Computed values

Al2 B1 La1 Ru2 (P4/mmm), neutral Ru-on-Al antisite defect, 24-atom supercell, referenced to the pure elements / PBE / formation enthalpy 2.28 eV
S2 Se2 Ta1 W1 (P-6m2), neutral Ta vacancy defect, 24-atom supercell, referenced to the pure elements / r²SCAN (remark: doubtful: it includes the strain energy of another functional's geometry) / formation enthalpy 5.73 eV